Relaxed structures from a DFT study of Ta at the Σ7 (321)[-111] symmetric tilt grain boundary in fcc Ir

They can include metastable forms and reference structures, such as a clean host or a free molecule. Learned potentials proposed many of the starting structures, and made any amorphous part.

A slab (Ir143Ta), relaxed in r2SCAN with the first 24 atoms held:
144
Lattice="8.8796 -4.1531 0 2.2199 8.3061 0 0 0 37.08" pbc="T T F"
Ir 4.966 -2.221 16.586
Ir 2.746 1.932 16.586
Ir 9.406 1.932 16.586
Ir 4.966 0.387 17.135
Ir 2.747 4.539 17.135
Ir 9.406 4.539 17.135
Ir 7.329 -0.869 17.655
Ir 5.109 3.284 17.655
Ir 2.889 7.437 17.655
Ir 0.492 1.646 18.005
Ir 7.152 1.646 18.005
Ir 4.932 5.799 18.005
Ir 6.042 -2.507 19.076
Ir 3.822 1.646 19.076
Ir 1.602 5.799 19.076
Ir 3.999 -0.869 19.426
Ir 1.779 3.284 19.426
Ir 8.438 3.284 19.426
Ir 1.636 0.387 19.946
Ir 8.297 0.386 19.946
Ir 6.076 4.539 19.946
Ir 8.296 -2.221 20.495
Ir 6.076 1.932 20.495
Ir 3.856 6.085 20.495
Ir 9.525 -1.605 6.496
Ir 7.305 2.548 6.496
Ir 5.085 6.701 6.496
Ir 2.788 1.036 6.933
Ir 9.448 1.036 6.933
Ir 7.228 5.189 6.933
Ir 4.989 -0.463 7.404
Ir 2.769 3.69 7.404
Ir 9.429 3.69 7.405
Ir 7.229 -1.944 7.844
Ir 5.009 2.209 7.844
Ir 2.789 6.362 7.844
Ir 0.526 0.702 8.301
Ir 7.186 0.702 8.301
Ir 4.966 4.855 8.301
Ir 2.757 -0.736 8.905
Ir 9.417 -0.736 8.905
Ir 7.197 3.417 8.905
Ir 5.003 -2.207 9.433
Ir 2.783 1.946 9.433
Ir 9.443 1.946 9.433
Ir 5.009 0.461 9.932
Ir 2.789 4.614 9.933
Ir 9.449 4.614 9.933
Ir 7.226 -1.017 10.425
Ir 5.006 3.136 10.425
Ir 2.786 7.29 10.425
Ir 0.546 1.647 10.956
Ir 7.205 1.647 10.956
Ir 4.986 5.8 10.956
Ir 2.766 0.162 11.446
Ir 9.426 0.162 11.446
Ir 7.206 4.315 11.446
Ir 4.996 -1.328 11.952
Ir 2.776 2.825 11.952
Ir 9.435 2.825 11.952
Ir 7.204 -2.829 12.494
Ir 4.985 1.324 12.493
Ir 2.764 5.478 12.494
Ir 0.56 -0.159 12.984
Ir 7.219 -0.159 12.984
Ir 4.999 3.995 12.984
Ir 9.44 -1.636 13.5
Ir 7.219 2.517 13.499
Ir 5 6.67 13.499
Ir 2.777 1.043 14.031
Ir 9.436 1.043 14.031
Ir 7.217 5.196 14.031
Ir 4.998 -0.442 14.543
Ir 2.778 3.711 14.543
Ir 9.438 3.711 14.543
Ir 7.205 -1.934 15.062
Ir 4.985 2.219 15.062
Ir 2.765 6.372 15.062
Ir 0.547 0.732 15.559
Ir 7.207 0.732 15.56
Ir 4.987 4.885 15.559
Ir 2.777 -0.742 16.059
Ir 9.437 -0.742 16.06
Ir 7.217 3.411 16.059
Ir 6.106 -0.742 21.021
Ir 3.887 3.413 21.018
Ir 10.546 3.412 21.018
Ir 3.875 0.731 21.52
Ir 1.657 4.888 21.521
Ir 8.313 4.885 21.519
Ir 1.661 2.223 22.027
Ir 8.315 2.221 22.022
Ir 6.095 6.373 22.02
Ir 1.668 -0.442 22.54
Ir 8.327 -0.441 22.538
Ir 6.107 3.712 22.533
Ir 8.328 -3.102 23.031
Ir 6.108 1.041 23.043
Ir 3.884 5.199 23.053
Ir 6.111 -1.638 23.587
Ir 3.896 2.519 23.581
Ir 10.546 2.516 23.583
Ir 3.889 -0.158 24.102
Ir 1.668 3.978 24.085
Ir 8.326 3.994 24.098
Ir 1.655 1.324 24.597
Ir 8.316 1.329 24.587
Ir 6.094 5.476 24.591
Ir 8.328 -1.325 25.141
Ir 6.086 2.823 25.111
Ir 3.88 6.979 25.134
Ir 6.102 0.164 25.635
Ir 3.875 4.321 25.641
Ir 10.536 4.318 25.624
Ir 6.101 -2.515 26.128
Ir 3.889 1.659 26.117
Ir 1.658 5.806 26.128
Ir 3.891 -1.021 26.657
Ir 1.672 3.135 26.666
Ir 8.341 3.139 26.67
Ir 8.34 0.5 27.143
Ir 6.143 4.601 27.147
Ir 1.668 0.456 27.152
Ir 8.332 -2.219 27.666
Ir 6.11 1.946 27.652
Ir 3.871 6.099 27.655
Ir 6.087 -0.736 28.175
Ir 3.869 3.412 28.179
Ta 10.549 3.432 28.261
Ir 3.85 0.7 28.753
Ir 1.639 4.86 28.773
Ir 8.293 4.869 28.783
Ir 8.319 2.202 29.238
Ir 6.1 6.37 29.232
Ir 1.67 2.177 29.262
Ir 1.66 -0.461 29.728
Ir 8.314 -0.449 29.664
Ir 6.094 3.693 29.672
Ir 3.899 5.195 30.143
Ir 8.347 -3.089 30.19
Ir 6.063 1.015 30.167
Ir 6.157 -1.574 30.591
Ir 3.966 2.534 30.581
Ir 10.625 2.517 30.628

A slab (Ir143Ta), relaxed in r2SCAN with the first 24 atoms held:
144
Lattice="8.8796 -4.1531 0 2.2199 8.3061 0 0 0 37.08" pbc="T T F"
Ir 4.966 -2.221 16.586
Ir 2.746 1.932 16.586
Ir 9.406 1.932 16.586
Ir 4.966 0.387 17.135
Ir 2.747 4.539 17.135
Ir 9.406 4.539 17.135
Ir 7.329 -0.869 17.655
Ir 5.109 3.284 17.655
Ir 2.889 7.437 17.655
Ir 0.492 1.646 18.005
Ir 7.152 1.646 18.005
Ir 4.932 5.799 18.005
Ir 6.042 -2.507 19.076
Ir 3.822 1.646 19.076
Ir 1.602 5.799 19.076
Ir 3.999 -0.869 19.426
Ir 1.779 3.284 19.426
Ir 8.438 3.284 19.426
Ir 1.636 0.387 19.946
Ir 8.297 0.386 19.946
Ir 6.076 4.539 19.946
Ir 8.296 -2.221 20.495
Ir 6.076 1.932 20.495
Ir 3.856 6.085 20.495
Ir 9.525 -1.606 6.497
Ir 7.305 2.548 6.497
Ir 5.086 6.701 6.497
Ir 2.788 1.035 6.934
Ir 9.448 1.035 6.934
Ir 7.228 5.189 6.934
Ir 4.989 -0.463 7.405
Ir 2.769 3.69 7.405
Ir 9.428 3.69 7.405
Ir 7.228 -1.944 7.845
Ir 5.008 2.209 7.845
Ir 2.788 6.362 7.845
Ir 0.526 0.702 8.302
Ir 7.186 0.702 8.302
Ir 4.966 4.855 8.302
Ir 2.757 -0.736 8.906
Ir 9.416 -0.736 8.906
Ir 7.197 3.417 8.906
Ir 5.002 -2.207 9.434
Ir 2.782 1.946 9.434
Ir 9.442 1.946 9.434
Ir 5.009 0.461 9.933
Ir 2.788 4.614 9.933
Ir 9.448 4.614 9.933
Ir 7.226 -1.017 10.425
Ir 5.005 3.136 10.425
Ir 2.786 7.289 10.425
Ir 0.545 1.647 10.956
Ir 7.205 1.647 10.957
Ir 4.985 5.8 10.957
Ir 2.766 0.162 11.446
Ir 9.425 0.162 11.446
Ir 7.206 4.315 11.447
Ir 4.995 -1.329 11.952
Ir 2.776 2.825 11.952
Ir 9.435 2.825 11.952
Ir 7.204 -2.829 12.494
Ir 4.984 1.324 12.494
Ir 2.764 5.477 12.494
Ir 0.559 -0.159 12.984
Ir 7.219 -0.159 12.985
Ir 4.999 3.994 12.985
Ir 9.439 -1.636 13.499
Ir 7.219 2.517 13.5
Ir 4.999 6.67 13.5
Ir 2.777 1.043 14.031
Ir 9.436 1.043 14.032
Ir 7.217 5.196 14.032
Ir 4.998 -0.442 14.543
Ir 2.778 3.711 14.542
Ir 9.438 3.71 14.543
Ir 7.205 -1.934 15.061
Ir 4.985 2.219 15.061
Ir 2.765 6.372 15.062
Ir 0.547 0.732 15.559
Ir 7.207 0.732 15.56
Ir 4.986 4.885 15.56
Ir 2.776 -0.742 16.06
Ir 9.437 -0.743 16.059
Ir 7.217 3.411 16.06
Ir 6.105 -0.742 21.023
Ir 3.888 3.409 21.021
Ir 10.546 3.415 21.017
Ir 3.878 0.731 21.522
Ir 1.667 4.888 21.525
Ir 8.32 4.887 21.524
Ir 1.654 2.219 22.022
Ir 8.314 2.222 22.017
Ir 6.095 6.373 22.015
Ir 1.666 -0.44 22.541
Ir 8.336 -0.428 22.509
Ir 6.111 3.709 22.535
Ir 3.889 5.195 23.047
Ir 8.325 -3.107 23.053
Ir 6.109 1.04 23.054
Ir 6.106 -1.639 23.588
Ir 3.888 2.515 23.589
Ir 10.547 2.5 23.567
Ir 3.893 -0.159 24.104
Ir 1.67 3.99 24.105
Ir 8.331 3.997 24.094
Ir 1.652 1.322 24.59
Ir 8.319 1.326 24.592
Ir 6.075 5.472 24.573
Ir 8.328 -1.325 25.127
Ir 6.112 2.828 25.133
Ir 3.886 6.98 25.133
Ir 6.104 0.16 25.638
Ir 3.898 4.328 25.63
Ir 10.54 4.317 25.631
Ir 6.112 -2.504 26.139
Ir 3.876 1.643 26.131
Ir 1.658 5.799 26.134
Ir 3.919 -1.028 26.659
Ir 1.662 3.127 26.663
Ir 8.34 3.169 26.651
Ir 1.671 0.459 27.147
Ir 8.344 0.469 27.155
Ir 6.117 4.617 27.154
Ta 8.328 -2.205 27.709
Ir 6.115 1.945 27.652
Ir 3.894 6.098 27.651
Ir 6.099 -0.741 28.192
Ir 3.864 3.408 28.175
Ir 10.521 3.423 28.182
Ir 3.827 0.716 28.799
Ir 1.637 4.817 28.806
Ir 8.283 4.866 28.794
Ir 8.335 2.22 29.225
Ir 6.107 6.372 29.233
Ir 1.683 2.204 29.255
Ir 1.643 -0.456 29.684
Ir 8.326 -0.464 29.713
Ir 6.093 3.682 29.687
Ir 8.329 -3.112 30.165
Ir 6.11 1.042 30.153
Ir 3.898 5.18 30.153
Ir 6.187 -1.592 30.601
Ir 10.634 2.505 30.579
Ir 4.017 2.556 30.603

A slab (Ir143Ta), relaxed in r2SCAN with the first 24 atoms held:
144
Lattice="8.8796 -4.1531 0 2.2199 8.3061 0 0 0 37.08" pbc="T T F"
Ir 4.966 -2.221 16.586
Ir 2.746 1.932 16.586
Ir 9.406 1.932 16.586
Ir 4.966 0.387 17.135
Ir 2.747 4.539 17.135
Ir 9.406 4.539 17.135
Ir 7.329 -0.869 17.655
Ir 5.109 3.284 17.655
Ir 2.889 7.437 17.655
Ir 0.492 1.646 18.005
Ir 7.152 1.646 18.005
Ir 4.932 5.799 18.005
Ir 6.042 -2.507 19.076
Ir 3.822 1.646 19.076
Ir 1.602 5.799 19.076
Ir 3.999 -0.869 19.426
Ir 1.779 3.284 19.426
Ir 8.438 3.284 19.426
Ir 1.636 0.387 19.946
Ir 8.297 0.386 19.946
Ir 6.076 4.539 19.946
Ir 8.296 -2.221 20.495
Ir 6.076 1.932 20.495
Ir 3.856 6.085 20.495
Ir 9.526 -1.605 6.495
Ir 7.306 2.548 6.495
Ir 5.086 6.701 6.495
Ir 2.79 1.036 6.932
Ir 9.449 1.036 6.932
Ir 7.229 5.189 6.932
Ir 4.99 -0.463 7.404
Ir 2.77 3.69 7.404
Ir 9.43 3.69 7.404
Ir 7.23 -1.944 7.843
Ir 5.01 2.209 7.843
Ir 2.79 6.362 7.843
Ir 0.527 0.702 8.3
Ir 7.187 0.702 8.3
Ir 4.967 4.855 8.3
Ir 2.758 -0.736 8.905
Ir 9.418 -0.736 8.905
Ir 7.197 3.417 8.905
Ir 5.004 -2.207 9.433
Ir 2.784 1.946 9.433
Ir 9.443 1.946 9.433
Ir 5.01 0.461 9.932
Ir 2.79 4.614 9.932
Ir 9.449 4.614 9.932
Ir 7.227 -1.017 10.424
Ir 5.007 3.136 10.424
Ir 2.787 7.29 10.424
Ir 0.547 1.647 10.956
Ir 7.206 1.647 10.956
Ir 4.986 5.8 10.956
Ir 2.767 0.162 11.445
Ir 9.426 0.162 11.446
Ir 7.207 4.315 11.446
Ir 4.996 -1.328 11.951
Ir 2.776 2.825 11.951
Ir 9.436 2.825 11.951
Ir 7.205 -2.829 12.493
Ir 4.985 1.324 12.493
Ir 2.765 5.477 12.493
Ir 0.56 -0.159 12.984
Ir 7.22 -0.159 12.984
Ir 5 3.994 12.984
Ir 9.44 -1.636 13.499
Ir 7.22 2.517 13.499
Ir 5 6.67 13.499
Ir 2.777 1.043 14.031
Ir 9.437 1.043 14.031
Ir 7.217 5.196 14.031
Ir 4.998 -0.442 14.542
Ir 2.778 3.711 14.542
Ir 9.438 3.711 14.542
Ir 7.205 -1.934 15.062
Ir 4.985 2.219 15.061
Ir 2.765 6.372 15.062
Ir 0.547 0.732 15.559
Ir 7.207 0.732 15.559
Ir 4.987 4.885 15.559
Ir 2.776 -0.742 16.06
Ir 9.436 -0.742 16.059
Ir 7.217 3.411 16.059
Ir 6.108 -0.742 21.021
Ir 3.886 3.412 21.023
Ir 10.545 3.412 21.02
Ir 3.875 0.732 21.519
Ir 1.657 4.882 21.522
Ir 8.314 4.884 21.522
Ir 1.654 2.219 22.02
Ir 8.313 2.219 22.019
Ir 6.094 6.37 22.019
Ir 1.673 -0.439 22.543
Ir 8.33 -0.441 22.541
Ir 6.108 3.709 22.539
Ir 6.106 1.041 23.045
Ir 8.324 -3.112 23.053
Ir 3.885 5.195 23.054
Ir 6.112 -1.64 23.579
Ir 3.888 2.516 23.585
Ir 10.552 2.525 23.557
Ir 3.893 -0.159 24.097
Ir 1.67 3.998 24.104
Ir 8.331 3.99 24.102
Ir 1.653 1.311 24.578
Ir 8.318 1.324 24.592
Ir 6.093 5.473 24.592
Ir 8.326 -1.331 25.13
Ir 6.104 2.819 25.135
Ir 3.884 6.97 25.136
Ir 6.084 0.155 25.622
Ir 3.877 4.309 25.643
Ir 10.537 4.311 25.647
Ir 6.097 -2.51 26.127
Ir 3.874 1.647 26.131
Ir 1.656 5.796 26.135
Ir 3.903 -1.01 26.648
Ir 1.678 3.144 26.658
Ir 8.338 3.127 26.668
Ir 1.678 0.46 27.146
Ir 8.351 0.462 27.157
Ir 6.118 4.609 27.153
Ir 6.132 1.926 27.647
Ir 3.88 6.094 27.649
Ir 8.332 -2.183 27.651
Ir 6.086 -0.736 28.172
Ir 3.864 3.413 28.187
Ir 10.524 3.4 28.2
Ir 3.847 0.706 28.771
Ir 8.292 4.85 28.778
Ta 1.669 4.861 28.868
Ir 1.657 2.198 29.237
Ir 8.316 2.202 29.234
Ir 6.125 6.369 29.223
Ir 1.651 -0.514 29.697
Ir 8.318 -0.488 29.699
Ir 6.079 3.692 29.684
Ir 8.333 -3.09 30.14
Ir 6.105 1.03 30.148
Ir 3.934 5.194 30.184
Ir 6.13 -1.604 30.583
Ir 3.946 2.549 30.595
Ir 10.621 2.533 30.645

A slab (Ir143Ta), relaxed in r2SCAN with the first 24 atoms held:
144
Lattice="8.8796 -4.1531 0 2.2199 8.3061 0 0 0 37.08" pbc="T T F"
Ir 4.966 -2.221 16.586
Ir 2.746 1.932 16.586
Ir 9.406 1.932 16.586
Ir 4.966 0.387 17.135
Ir 2.747 4.539 17.135
Ir 9.406 4.539 17.135
Ir 7.329 -0.869 17.655
Ir 5.109 3.284 17.655
Ir 2.889 7.437 17.655
Ir 0.492 1.646 18.005
Ir 7.152 1.646 18.005
Ir 4.932 5.799 18.005
Ir 6.042 -2.507 19.076
Ir 3.822 1.646 19.076
Ir 1.602 5.799 19.076
Ir 3.999 -0.869 19.426
Ir 1.779 3.284 19.426
Ir 8.438 3.284 19.426
Ir 1.636 0.387 19.946
Ir 8.297 0.386 19.946
Ir 6.076 4.539 19.946
Ir 8.296 -2.221 20.495
Ir 6.076 1.932 20.495
Ir 3.856 6.085 20.495
Ir 9.527 -1.605 6.496
Ir 7.307 2.548 6.496
Ir 5.087 6.701 6.496
Ir 2.79 1.036 6.933
Ir 9.45 1.036 6.933
Ir 7.23 5.189 6.933
Ir 4.991 -0.463 7.405
Ir 2.771 3.69 7.405
Ir 9.431 3.69 7.405
Ir 7.23 -1.944 7.844
Ir 5.011 2.209 7.844
Ir 2.791 6.362 7.844
Ir 0.528 0.702 8.302
Ir 7.188 0.702 8.302
Ir 4.968 4.855 8.302
Ir 2.759 -0.736 8.906
Ir 9.418 -0.736 8.906
Ir 7.198 3.417 8.906
Ir 5.004 -2.207 9.434
Ir 2.785 1.946 9.434
Ir 9.444 1.946 9.434
Ir 5.01 0.461 9.933
Ir 2.791 4.614 9.933
Ir 9.45 4.614 9.933
Ir 7.227 -1.017 10.425
Ir 5.008 3.136 10.425
Ir 2.788 7.29 10.425
Ir 0.547 1.647 10.956
Ir 7.207 1.647 10.956
Ir 4.987 5.8 10.956
Ir 2.768 0.162 11.446
Ir 9.427 0.162 11.446
Ir 7.207 4.315 11.446
Ir 4.997 -1.328 11.952
Ir 2.777 2.825 11.952
Ir 9.437 2.825 11.952
Ir 7.205 -2.828 12.494
Ir 4.986 1.324 12.494
Ir 2.766 5.478 12.494
Ir 0.561 -0.158 12.984
Ir 7.22 -0.158 12.984
Ir 5 3.995 12.984
Ir 9.441 -1.636 13.5
Ir 7.221 2.517 13.5
Ir 5.001 6.67 13.5
Ir 2.778 1.043 14.031
Ir 9.438 1.043 14.032
Ir 7.218 5.196 14.031
Ir 4.999 -0.442 14.543
Ir 2.779 3.711 14.543
Ir 9.439 3.711 14.542
Ir 7.206 -1.934 15.062
Ir 4.986 2.219 15.062
Ir 2.766 6.373 15.062
Ir 0.548 0.732 15.56
Ir 7.207 0.732 15.56
Ir 4.987 4.885 15.559
Ir 2.778 -0.742 16.059
Ir 9.437 -0.742 16.06
Ir 7.217 3.411 16.059
Ir 6.107 -0.741 21.019
Ir 3.887 3.413 21.027
Ir 10.546 3.412 21.022
Ir 3.874 0.735 21.522
Ir 1.655 4.886 21.518
Ir 8.318 4.885 21.522
Ir 1.653 2.217 22.022
Ir 8.313 2.217 22.016
Ir 6.094 6.373 22.015
Ir 1.668 -0.438 22.54
Ir 8.325 -0.444 22.54
Ir 6.11 3.71 22.537
Ir 6.106 1.041 23.048
Ir 8.33 -3.109 23.056
Ir 3.889 5.196 23.052
Ir 6.11 -1.636 23.574
Ir 3.889 2.515 23.591
Ir 10.55 2.519 23.58
Ir 3.885 -0.158 24.1
Ir 1.672 4.003 24.074
Ir 8.331 3.989 24.094
Ir 1.658 1.325 24.602
Ir 8.319 1.32 24.592
Ir 6.099 5.476 24.584
Ir 8.333 -1.327 25.135
Ir 6.105 2.822 25.131
Ir 3.886 6.954 25.11
Ir 6.096 0.159 25.636
Ir 3.875 4.306 25.638
Ir 10.545 4.315 25.636
Ir 6.083 -2.509 26.106
Ir 3.878 1.645 26.138
Ir 1.661 5.797 26.13
Ir 3.888 -1.01 26.657
Ir 1.682 3.122 26.695
Ir 8.346 3.136 26.657
Ir 6.13 4.629 27.137
Ir 1.678 0.48 27.185
Ir 8.343 0.451 27.159
Ir 3.888 6.097 27.636
Ir 8.328 -2.204 27.661
Ir 6.122 1.942 27.654
Ir 6.088 -0.757 28.165
Ir 3.887 3.415 28.178
Ir 10.537 3.458 28.184
Ir 3.862 0.707 28.775
Ir 1.633 4.841 28.779
Ir 8.286 4.866 28.755
Ir 8.344 2.212 29.232
Ir 6.099 6.365 29.233
Ta 1.671 2.219 29.34
Ir 1.646 -0.485 29.684
Ir 8.296 -0.432 29.687
Ir 6.132 3.703 29.66
Ir 8.311 -3.136 30.194
Ir 6.104 1.045 30.157
Ir 3.875 5.149 30.171
Ir 6.174 -1.588 30.582
Ir 10.645 2.522 30.594
Ir 3.988 2.581 30.62
